First-principles data

Formula & System & Method & Remark & Result \\
\hline
adsorbate-free diamond(001)-2×1 & neutral N atom on C's site, 1.01 nm² slab cell & rev-vdW-DF2//r2SCAN+rVV10 & r2SCAN+rVV10 missed its lab check; a carrier lies partly on the slab's underside; includes a rearrangement of the surface; its electronic state is in doubt; the reference's carrier lies at the surface, so it depends on that one's depth & surface-layer segregation energy, referenced to the ninth layer, negative if favourable -3.36 eV; layer-9-to-layer-2 segregation energy, negative values favour segregation -1.15 eV; E(layer 3, between dimer rows) − E(layer 9) -0.50 eV; segregation energy to the 4th atomic layer from the 9th, between the dimer rows (negative = energetically favored) -0.51 eV; E$_{seg}$(9→4), site below a dimer row, negative = favourable -0.97 eV; segregation energy from the ninth to the sixth atomic layer, negative if favourable -0.32 eV \\
clean Si(001)-2×1, calculated in a cell of four dimers & neutral Te atom on Si's site, 1.18 nm² cell & HSE06-D3(BJ)//r2SCAN+rVV10 & r2SCAN+rVV10 missed its lab check; includes a rearrangement of the surface; its electronic state is in doubt & surface-layer segregation energy, referenced to the ninth layer, negative if favourable -3.54 eV; E$_{seg}$(9→3), site below a dimer row, negative = favourable -1.01 eV; E$_{seg}$(9→4), site below a dimer row, negative = favourable -1.36 eV \\